First-principles data

amorphous indium gallium zinc oxide with an atomic ratio of In:Ga:Zn = 2:1:3, Zn atom (bonded to 4 O; to 6 O without the defect; 2.44 Å from the defect) at interstitial H (charge +1; as a hydroxyl; nearest metals Zn at 2.4 Å, Zn at 2.4 Å, In at 2.7 Å, In at 2.8 Å and In at 2.8 Å) by r2SCAN meta-GGA (remark: such values missed their lab check; a learned potential made the glass) → ⁶⁷Zn quadrupole coupling C_Q (eQV_zz/h) 22.6 MHz, asymmetry ηQ of the quadrupole coupling tensor 0.57
a-SiO₂ surface, OH coverage 4.1 nm⁻², reaction O-H* + Sn(NMe2)4 → O-Sn(NMe2)3* + HNMe2 (first ligand exchange), in-plane supercell area 1.45 nm² by HSE06-D3(BJ)//r2SCAN+rVV10 (remark: r2SCAN+rVV10 missed its lab check on barriers; no saddle was found; one patch of a glass that a learned potential made; the barrier from the intact adsorbed state is unknown) → overall reaction barrier, maximum energy rise from any state to a subsequent state, including product desorption 0.34 eV
single Cu adatom on W(110) with Mn in a quarter of its top layer by RPBE (remark: not checked against measurements; the added element's arrangement is assumed) → ΔE_hop, easy direction 0.312 eV
pristine RuAl (110) facet, surface Ru atom (bonded to 6 Al and 4 Ru, and to O of the adsorbate; level with the adsorbate-free surface's top heavy atom) beside intact adsorbed HCOOH, coverage 1.00 × 10¹⁴ cm⁻² by PBEsol ΔSCF on r2SCAN+rVV10 geometries (remark: its lab check passed, but had no case like this; at best metastable, as a reacted form is lower) → ΔBE(Ru 3d5/2) vs. the substrate peak 0.01 eV
Ge-doped 4H-SiC (P6₃mc, 0.781% of C sites substituted, 3.8×10²⁰ cm⁻³), ordered array of neutral impurities on quasi-cubic (k) sites, 4 nearest-neighbor Si, pure host's r2SCAN lattice, local symmetry 3m, spin-orbit coupling neglected by r2SCAN meta-GGA (remark: not checked against measurements; another form is close in energy, and other methods may prefer it) → root-mean-square matrix element for electron scattering by dopants, multiplied by the cell volume, at wavevector transfer 1.18 Å⁻¹ and 0.00 eV from the band edge 11 eV Å³
reaction HCOOH* → HCO* + OH* on Ru(0001) precovered with 1.9 (EtCp) per nm², slab cell with a surface area of 1.59 nm² by optB88-vdW//rev-vdW-DF2 (remark: the same calculation in rev-vdW-DF2 missed its lab check on clean surfaces' barriers) → activation barrier relative to the adsorbed reactant 0.23 eV
isolated neutral La–La atom pair, lowest-lying state found, central collision (b = 0), energy in the centre-of-mass frame by scalar-relativistic LDA (remark: not checked against measurements) → minimum interatomic separation R_min in a collision at 1 eV 2.051 Å, minimum interatomic separation R_min in a collision at 3 eV 1.983 Å, minimum interatomic separation R_min in a collision at 10 eV 1.829 Å, minimum interatomic separation R_min in a collision at 30 eV 1.610 Å, minimum interatomic separation R_min in a collision at 100 eV 1.313 Å, minimum interatomic separation R_min in a collision at 300 eV 1.015 Å
pseudomorphic Zn/Ir(110) by GGA-PBEsol (remark: the same calculation in r2SCAN+rVV10 missed its lab check on wetting) → film growth energy per atom for ML 1 with unstrained bulk metal as the reference (negative sign = wetting) -1.50 eV, energy per atom to add ML 2, referenced to strain-free bulk metal 0.09 eV, energy per atom to add ML 3, referenced to strain-free bulk metal -0.14 eV, γ(1 ML/substrate) − γ(bare substrate), with μ_metal = E_bulk -2.31 J m-2, Eb(1 ML) = (E_slab + N E_atom − EML/slab)/N 3.08 eV, energy per film atom to move the first monolayer from on top of the substrate to just below its top layer 1.25 eV
Sn-doped monoclinic Hf₀.₅Zr₀.₅O₂ (P21/c) with 6.25% of cation sites substituted, epitaxially strained to the (001) plane of the polar phase at -2% biaxial strain, in its own lowest-energy orientation, single Hf₁₅Zr₁₅Sn₂O₆₄ SQS by r2SCAN meta-GGA (remark: not checked against measurements) → ⟨ε^S⟩, static relative permittivity 18.0, static permittivity normal to the film at fixed strain, with its long axis along the film's normal and its twofold axis in the film's plane 15.4, orientationally averaged ε∞ 4.71, minimum principal value of the static relative permittivity tensor at fixed strain 14.9, intermediate principal component of the static permittivity tensor (clamped) 19.0, highest principal static relative permittivity at constant strain 19.9
amorphous indium gallium zinc oxide with an atomic ratio of In:Ga:Zn = 2:2:1, In atom (neighbours O at 2.10, 2.11, 2.15, 2.16, 2.29 and 2.41 Å; nearest metal In at 3.15 Å), melt-quench model no. 8, without defects by r2SCAN meta-GGA (remark: not checked against measurements; a learned potential made the glass) → ΔEB(In 1s, initial state) with respect to the pristine-film In average -0.24 eV
am-InGaZnO₄, O atom (bonded to 4 In; 3.28 Å from the defect) at an O vacancy (charge +2; the missing O was bonded to 1 In, 1 Ga and 2 Zn; nearest metals Zn at 2.2 Å, Zn at 2.4 Å, In at 2.4 Å, Ga at 3.0 Å and In at 3.6 Å) by HSE06 on r2SCAN geometries (remark: such values missed their lab check; a learned potential made the glass; includes a lasting rearrangement of the glass) → ¹⁷O NMR quadrupolar coupling parameter C_Q -2.61 MHz
gas-phase dissociative ionization e⁻ + Fe(C2Me2)(CO)3 → Fe(CO)3 + MeC≡CMe⁺ + 2 e⁻, C2Me2: 2-butyne by ωB97M-V//ωB97X-D3(BJ) (remark: not checked against measurements; the double hybrid and the other functionals disagree) → thermodynamic energy threshold E_thr at 0 K 10.85 eV
monoclinic Hf₀.₅Zr₀.₅O₂ (P21/c) alloyed with In and Nb at 12.5% and 12.5% of the metal sites, respectively, zero external stress, random alloy modelled by one Hf₁₂Zr₁₂In₄Nb₄O₆₄ SQS by DFT-LDA (remark: not checked against measurements) → smallest of the three pseudocubic lattice parameters 5.056 Å, second-longest pseudocubic lattice parameter 5.156 Å, longest edge of the pseudocubic cell 5.216 Å
amorphous indium gallium zinc oxide with an atomic ratio of In:Ga:Zn = 4:2:3, In atom (with a share of the trapped electrons; neighbours O at 2.10, 2.15, 2.17 and 2.29 Å; nearest metal Zn at 3.18 Å; 3.62 Å from the defect) at interstitial H (charge -1; as a hydroxyl; nearest metals Zn at 2.3 Å, Zn at 2.5 Å, Zn at 2.7 Å, In at 2.7 Å and In at 2.8 Å) by r2SCAN meta-GGA (remark: a learned potential made the glass; it may ionize in a larger cell; metals trap two of the electrons, and in HSE06 such forms are almost never as stable as charge +1) → gain ΔNs in sphere-integrated s-state occupation, referenced to the same atom in the defect-free system 0.12
m-HfO₂, complex of O-site F and the H interstitial (F_O–Hᵢ), most stable geometry for each charge state by HSE06 hybrid DFT (remark: not checked against measurements) → relaxation volume of the defect with charge -2, electron chemical potential at the VBM 5.4 Å3, trace of the relaxation volume tensor for q = -2, EF at the CBM 5.3 Å3, linear strain dependence of the formation energy under in-plane biaxial tension on (001), defect charge -2, Fermi level pinned at the valence band edge -217 meV/%, strain derivative of the defect formation energy under uniaxial tension along [100], charge state -2, Fermi level at the VBM -126 meV/%
In-Zn-O in the amorphous phase (In:Zn at. ratio 1:5), O atom (bonded to 4 Zn; 3.88 Å from the defect) at interstitial H (charge -1; as a hydroxyl; nearest metals Zn at 2.3 Å, Zn at 2.3 Å, In at 2.5 Å, Zn at 2.6 Å and Zn at 2.6 Å) by LAK on r2SCAN geometries (remark: such values missed their lab check; a learned potential made the glass; it may ionize in a larger cell; metals trap two of the electrons, and in HSE06 such forms are almost never as stable as charge +1; includes a lasting rearrangement of the glass) → ¹⁷O NMR quadrupolar coupling parameter C_Q 2.71 MHz